Computed values

Within r2SCAN+U, VPO4·2H2O (P21/c) is found to have an E_f of -1.85 eV per atom. Within r2SCAN+rVV10, the Li5SbTe (112) surface (I41md, no. 109) is found to have a specific surface energy of 0.47 J m⁻². Within G₀W₀@HSE06 with spin-orbit coupling, InBi (P63mc, no. 186) (start: HSE06) is found to have a classification margin from one-shot GW of 0.60 eV, an E_inv (G0W0, negative for inverted bands) of -0.60 eV and a persistent inversion energy in the single-shot GW approximation of -0.60 eV. the Cr4CH2 (130) surface (Pbam, no. 55) was studied in r²SCAN, where its specific surface energy equals 1.63 J m⁻². Cu2Ni3O5 (C2/m, no. 12) was studied in r2SCAN+U, where its magnetization M equals 0.00 μB/atom. Within r2SCAN+rVV10, Ca2PbTe3 (Immm, no. 71) is found to have a shear modulus G of 26 GPa and an elastic modulus of 64 GPa. MgBe2N2 (P-3m1, no. 164) was studied in HSE06, where its calculated energy gap equals 5.40 eV. Sc4Ru2CdZn (P4/mmm, no. 123) was studied in r2SCAN+rVV10, where its shear modulus G equals 47 GPa and its elastic modulus equals 124 GPa. BaLa5Ir3 (P-6m2, no. 187) was studied in r²SCAN, where its E_f equals -0.54 eV per atom. Ba2Pd3Ge (R-3m) was studied in derived from VASP (r2SCAN-L) and from the RPA on formation and cohesion (on r2SCAN's orbitals), where its discrepancy in energy of formation between the random-phase approximation and the exchange-correlation functional equals 0.02 eV per atom. Co2Ni6Cu2H5 (R-3m, no. 166) was studied in r²SCAN, where its volume per atom equals 7.9 Å3/atom. Within r2SCAN+rVV10, CaSn(CO3)2 (P21/c, no. 14) is found to have an E_f of -1.96 eV per atom.